DFT results

According to HSE06 + SOC, n-type carriers in chalcopyrite ZnSiAs2 has an absolute Seebeck coefficient S(T = 300 K) at doping level N = 1e+18 cm⁻³ of -468 μV K⁻¹, an absolute Seebeck coefficient S(T = 300 K) at doping level N = 1e+19 cm⁻³ of -280 μV K⁻¹, an absolute Seebeck coefficient S(T = 300 K) at doping level N = 1e+20 cm⁻³ of -122 μV K⁻¹ and an absolute Seebeck coefficient S(T = 300 K) at doping level N = 1e+21 cm⁻³ of -47 μV K⁻¹. According to r²SCAN+U, alpha-Cr2SrO4 (calculated at 300 K) has a κ_ph of 15 W m-1 K-1, a k_L (no isotope scattering) of 16 W m-1 K-1, a κ_lat (grain size 100 nm) of 10 W m-1 K-1, a lattice heat diffusivity of 6.2 mm²/s, an isochoric heat capacity per unit volume of 2.48 MJ/(m³ K) and a heat-capacity-weighted relative anharmonic linewidth (% of phonon frequency) of 0.68. According to HSE06, electrons in CaTi5O11 (Pnma) has a maximum power factor divided by relaxation time at room temperature of 8.7 ×10¹⁰ W/(m K² s), a maximum power factor divided by relaxation time at 600 K of 18 ×10¹⁰ W/(m K² s) and a maximum power factor divided by relaxation time at 900 K of 22 ×10¹⁰ W/(m K² s). At the r²SCAN+rVV10 level, RbMnAs (P4/nmm) (at 300 K) shows an upper cut-off frequency enclosing 50% of the integrated spectral thermal conductivity κ(ω) for 100 nm grains of 57 cm-1 and an upper cut-off frequency enclosing 90% of the integrated spectral thermal conductivity κ(ω) for 100 nm grains of 115 cm-1. At the r²SCAN+rVV10 level, α-TiNBr shows a highest lattice vibrational frequency of 811 cm-1, a highest Γ-point LO phonon wavenumber of 736 cm-1, an average phonon wavenumber of 311 cm-1, a θ_D (from mean phonon frequency) of 597 K, a largest gap in the phonon spectrum of 0 cm-1 and a zero-point vibrational energy of 57.8 meV per atom. At the r2SCAN level, Sn2Na3ClF6 (R-3c, #167) shows a mean on-site interatomic force constant (IFC) for Na of 56 N/m, a mean on-site interatomic force constant (IFC) for Sn of 195 N/m, a mean on-site interatomic force constant (IFC) for Cl of 27 N/m and a mean on-site interatomic force constant (IFC) for F of 93 N/m. At the r²SCAN+rVV10 level, ZnAl4S7 (Pmn21) (at 600 K) shows an intragranular κ_lat along the a axis (grain size 100 nm) of 1.1 W m-1 K-1, a phonon thermal conductivity in the b direction inside one 100 nm grain of 1.1 W m-1 K-1 and an intragrain lattice thermal conductivity along c for a grain size of 100 nm of 1.6 W m-1 K-1. At the r2SCAN level, Ca5MnS6 (C2/m) (at 300 K) shows an upper cut-off frequency enclosing 50% of the integrated spectral thermal conductivity κ(ω) for 100 nm grains of 135 cm-1 and an upper cut-off frequency enclosing 90% of the integrated spectral thermal conductivity κ(ω) for 100 nm grains of 279 cm-1. According to HSE06 + SOC, n-type carriers in Pt3Ge (I4/mcm, #140) has an absolute Seebeck coefficient S(T = 300 K) at doping level N = 1e+18 cm⁻³ of 50 μV K⁻¹, an absolute Seebeck coefficient S(T = 300 K) at doping level N = 1e+19 cm⁻³ of 48 μV K⁻¹, an absolute Seebeck coefficient S(T = 300 K) at doping level N = 1e+20 cm⁻³ of 27 μV K⁻¹ and an absolute Seebeck coefficient S(T = 300 K) at doping level N = 1e+21 cm⁻³ of -25 μV K⁻¹. According to r2SCAN, PrAsO4 (I41/a) (at 300 K) has a third-order force as a percentage of the second-order force for classical thermal displacements of 14, a 100 × τ_4ph⁻¹/τ_total⁻¹ for heat-carrying modes of 3 and a percentage contribution of tunneling to thermal conductivity of 3. According to r2SCAN, V2GdK3O8 (P2_1/m, #11) has a calculated band gap E_g of 4.03 eV. At the r2SCAN level, CrInMnS4 (Imma, #74) (calculated at 300 K) shows a κ_ph of 8.7 W m-1 K-1, a k_L (no isotope scattering) of 8.8 W m-1 K-1, a κ_lat (grain size 100 nm) of 3.9 W m-1 K-1, a lattice heat diffusivity of 4.7 mm²/s, an isochoric heat capacity per unit volume of 1.85 MJ/(m³ K) and a heat-capacity-weighted relative anharmonic linewidth (% of phonon frequency) of 1.2. According to r²SCAN + SOC, n-type carriers in GaCdAgTe3 (Cm, #8) (remark: The undoped crystal's own electrons and holes change the coefficient by 10 μV/K or more up to 10¹⁸ per cm³ at 600 K and up to 10¹⁹ at 900 K, and the second set's often at heavier doping and lower temperature too. Those values hang on the gap, and on giving electrons and holes the same relaxation time. r2SCAN usually makes a gap too narrow. HSE06 gives these bands a gap of 0.61 eV) has a maximum PF/τ at room temperature with a Seebeck coefficient of at least 100 μV/K in magnitude of 0.97 ×10¹⁰ W/(m K² s) and a maximum PF/τ at 600 K with a Seebeck coefficient of at least 100 μV/K in magnitude of 18 ×10¹⁰ W/(m K² s). According to r2SCAN, PdDy2BaO5 (P4/mbm, #127) has a vibrational Helmholtz free energy at 50 K of 52 meV per atom, a vibrational Helmholtz free energy at 100 K of 49 meV per atom, a vibrational Helmholtz free energy at 200 K of 36 meV per atom, a vibrational Helmholtz free energy at 298 K of 14 meV per atom, a vibrational Helmholtz free energy at 600 K of -93 meV per atom and a vibrational Helmholtz free energy at 1000 K of -291 meV per atom. At the r2SCAN level, MnCs3H5 (I4/mcm, #140) shows a vibrational Helmholtz free energy at 50 K of 76 meV per atom, a vibrational Helmholtz free energy at 100 K of 71 meV per atom, a vibrational Helmholtz free energy at 200 K of 51 meV per atom, a vibrational Helmholtz free energy at 298 K of 23 meV per atom, a vibrational Helmholtz free energy at 600 K of -95 meV per atom and a vibrational Helmholtz free energy at 1000 K of -304 meV per atom. At the r²SCAN + SOC level, ScCuS2 (P3m1, #156) (remark: The undoped crystal's own electrons and holes change the coefficient by 10 μV/K or more up to 10¹⁸ per cm³ at 900 K, and the second set's often at heavier doping and lower temperature too. Those values hang on the gap, and on giving electrons and holes the same relaxation time. r2SCAN usually makes a gap too narrow. HSE06 gives these bands a gap of 1.89 eV) shows a Seebeck tensor component S_aa at 600 K without doping of -163 μV K⁻¹, a Seebeck tensor component S_aa at 900 K without doping of -111 μV K⁻¹, an undoped c-axis Seebeck coefficient at 600 K of 201 μV K⁻¹ and an undoped c-axis Seebeck coefficient at 900 K of 246 μV K⁻¹. At the r²SCAN+U+rVV10 level, Rb3Mn2Cl7 (I4/mmm) (remark: without LO-TO splitting) shows a highest-frequency Γ mode without LO–TO splitting of 255 cm-1. At the r²SCAN+rVV10 level, rock salt HgTe (Fm-3m, #225) (remark: has imaginary modes) shows a wavenumber of the most imaginary phonon mode of -19 cm-1 and a highest lattice vibrational frequency of 131 cm-1. According to r²SCAN+U, perovskite VRbF3 has a centroid of the Rb-projected phonon DOS of 94 cm-1, a centroid of the V-projected phonon DOS of 265 cm-1 and a centroid of the F-projected phonon DOS of 259 cm-1. According to r2SCAN, Bi2Ge3O9 (P6_3/m, #176) has an optical permittivity ε_opt of 3.73, an ionic dielectric constant of 7.02, a real part of the refractive index of 1.93, an optical birefringence of 0.042, a reflectance in the transparent region below the gap of 0.101 and a high-frequency polarizability α_∞ of 23.9 Å³ per formula unit. According to r²SCAN and r²SCAN+rVV10, SnAg2CaS4 (I-42m, #121) has a total (electronic + ionic) dielectric constant of 8.6. At the HSE06 level, FeP4 (C222_1, #20) shows an optical permittivity ε_opt of 14.3, a real part of the refractive index of 3.78, an optical birefringence of 0.126, a reflectance in the transparent region below the gap of 0.338 and a high-frequency polarizability α_∞ of 13.7 Å³ per formula unit. At the r²SCAN+rVV10 level, Gd2GeI2 (P-3m1, #164) shows a vibrational Helmholtz free energy at 50 K of 18 meV per atom, a vibrational Helmholtz free energy at 100 K of 11 meV per atom, a vibrational Helmholtz free energy at 200 K of -18 meV per atom, a vibrational Helmholtz free energy at 298 K of -59 meV per atom, a vibrational Helmholtz free energy at 600 K of -228 meV per atom and a vibrational Helmholtz free energy at 1000 K of -512 meV per atom. According to r2SCAN, polar Dion–Jacobson phase Nb2NdCsO7 has an optical permittivity ε_opt of 4.19, an ionic dielectric constant of 18.9, a real part of the refractive index of 2.05, an optical birefringence of 0.145, a reflectance in the transparent region below the gap of 0.118 and a high-frequency polarizability α_∞ of 20.8 Å³ per formula unit.